PBEsol on HSE06 geometries predicts that a N–As defect pair (NC–AsSi) in 4H-SiC (4H polytype, charge +1, spin 1/2, on the hexagonal site of C and the quasi-cubic site of Si, about Cs symmetry, nucleus: C with 3 Si at 1.88 to 1.90 Å and 1 As at 1.92 Å, 1.92 Å from the atom with the most spin) has an isotropic ¹³C hyperfine coupling a of 8.72 MHz, an axial ¹³C hyperfine coupling b (A∥ = a + 2b) of 5.95 MHz and a net spin on the atom (in its Voronoi cell) of 0.062 electrons. PBEsol on HSE06 geometries gives a N interstitial defect (N_i) in diamond (C) (charge 0, spin 1/2, about C2v symmetry, nucleus: C with 4 C at 1.56 to 1.60 Å, 2.54 Å from the atom with the most spin, mean of 2 alike) an isotropic ¹³C hyperfine coupling a of 10.3 MHz, an axial ¹³C hyperfine coupling b (A∥ = a + 2b) of 0.99 MHz and a net spin on the atom (in its Voronoi cell) of 0.010 electrons.